Calculated properties

Calculations on Sn substituting for W (site 1 of 2) in WMo3N4 (Cm, No. 8) (site fraction 1/4) with PET-OMAD-S (machine-learned potential) (remark: doubtful) yield a ΔE_sub of 3.98 eV.
Calculations on Pb substituting for Ga in Sc2InGaO6 (R3, No. 146) (site fraction 1/4) with PET-OMat-S (machine-learned potential) yield a ΔE_sub of 3.05 eV.
Calculations on Mg substituting for Li in LiAlO2 (P41212, No. 92) (site fraction 1/8) with r2SCAN+D3(BJ) (remark: doubtful: it includes the strain energy of another functional's geometry) yield a ΔE_sub of 2.33 eV.
With PBE+D3(BJ), we obtain for Se substituting for As in InAlAsBi (R3m, No. 160) (site fraction 1/7) (remark: doubtful: it includes the strain energy of another functional's geometry) a ΔE_sub of -0.06 eV.
With r²SCAN, we obtain for Ge substituting for Ga in GaAlAsSb (Pmm2) (1 in 8) a ΔE_sub of 1.31 eV.
With MACE-MPA-0 (machine-learned potential), we obtain for Bi substituting for Te in PbSnSTe (R3m, No. 160) (site fraction 1/7) a ΔE_sub of 1.18 eV.
Calculations on Zr substituting for Ti in ScTiN2 (Pmmn, No. 59) (site fraction 1/8) with SevenNet-l3i5 (machine-learned potential) yield a ΔE_sub of 0.25 eV.
Calculations on Sc substituting for Zr in ZrMo2 Laves phase (site fraction 1/8) with GGA-PBEsol yield a ΔE_sub of 0.37 eV.
With GGA-PBE, we obtain for I substituting for S (site 4 of 5) in TaSn2S5Se (P3m1) (1 in 20) (remark: doubtful: it includes the strain energy of another functional's geometry) a ΔE_sub of 0.13 eV.
With PW91, we obtain for Ga substituting for Zn (site 2 of 3) in CdZn3O4 (P3m1, No. 156) (site fraction 1/12) (remark: doubtful: it includes the strain energy of another functional's geometry) a ΔE_sub of -0.64 eV.
Calculations on N substituting for C (site 2 of 2) in Nb4C3 (R-3m) (1 in 12) with GGA-PBEsol yield a ΔE_sub of -1.43 eV.
Calculations on Sb substituting for Si in YScSi2O7 (C2, No. 5) (site fraction 1/6) with GGA-PBEsol yield a ΔE_sub of 6.53 eV.